[HSE06 hybrid DFT] Ag2BaSiSe4 [I222, no. 23]: volume = 26.6 Å³ per atom